Computed values

According to r2SCAN meta-GGA, CaGeI4 [Cmmm] has a magnetic moment of 0.00 Bohr magnetons per atom.